According to PBEsol, CoIr₃NiPt (Pm, monoclinic) (1:1 superlattice) has a magnetic moment of 0.48 μB/atom.